formula; space group; system; observed; method; remark; result
D019 GdAl₃; -; ion: Al, by: vacancy, directions: 1; -; a learned potential (on structures that it relaxed and DFT didn't); -; Em(V_Al) along the lowest-barrier path (MLIP) 0.78 eV
Fe₈Al₂Si; C2/m, No. 12; -; -; DFT (PBEsol); -; bulk modulus K 206 GPa
PrRhIn (10-10) surface; P-62m, No. 189; -; -; r2SCAN meta-GGA; -; E_surf 1.19 J m⁻²
Rh₃SnB; P4/mbm, No. 127; -; -; r2SCAN meta-GGA; -; bulk modulus K 217 GPa
ScFeIr; Imma, No. 74; -; -; r2SCAN meta-GGA; -; "G-modulus 78 GPa; Young's modulus E 203 GPa"
Ba4HfO6; R-3c; -; -; HSE06 hybrid DFT; -; calculated Eg (direct) 4.51 eV
Mg₃V₂O₈ (110) surface; Cmce, No. 64; -; -; r2SCAN meta-GGA; -; ΔE_ads(NH₃) with the XC functional of this run -1.36 eV
CsAuSnSe₃; C2/m, No. 12; -; -; HSE06 hybrid DFT; -; calculated band gap Eg 1.88 eV
A15 Mo₃Os (321) surface; -; -; -; r2SCAN+rVV10; -; E_surf 3.57 J m⁻²
Fe3Ni; P4/mmm; -; -; r2SCAN meta-GGA; -; volume per atom 11.6 Å3/atom
Bi₂O₂(SO₃); P1, No. 1; -; -; r2SCAN+rVV10; -; "G-modulus 36 GPa; Young's modulus E 89 GPa"
W₇MoSe₁₆; P-6m2, No. 187; -; -; r2SCAN+rVV10; -; "volumetric mass density 8.84 g cm⁻³; E_compound − E_competing phases 0 meV/atom; atomisation energy per atom 5.11 eV atom⁻¹"
AgGe₃Te₄; Pm, No. 6; -; -; r2SCAN+rVV10; -; E_form -0.04 eV atom⁻¹
Fe₁₃Ga₃ (100) surface; Pm-3m, No. 221; -; -; r2SCAN meta-GGA; on the Fe side of (100), next to Fe; "activation barrier Ea for dissociative adsorption of N₂(g) calculated with the r2SCAN functional 0.54 eV; energy barrier for N₂ dissociation from the molecularly adsorbed state (r²SCAN) 1.42 eV; r2SCAN TS energy for N₂ dissociation relative to the gas-phase molecule and clean surface 0.541 eV; adsorption energy ΔE_ads of N₂ dissociated into neighboring fragments, calculated with r2SCAN -2.17 eV"
Ni₃Sb₂Te₂ (20-1) surface; Cm, No. 8; -; -; the study of adsorption in HSE06+D4 (starting from r2SCAN's structures); on one of two sides that nearly tie; "energy of adsorption of OH from the D4-corrected HSE06 hybrid functional 0.32 eV; adsorption energy of chlorine from HSE06 with the D4 dispersion correction -0.73 eV; HSE06-D4 adsorption energy of Cl relative to that of OH -1.05 eV"
cubic GeTe; Fm-3m; -; density = 6.14 g/cm³ (halite); rev-vdW-DF2; -; "volumetric mass density 6.16 g cm⁻³; E_compound − E_competing phases 15 meV/atom"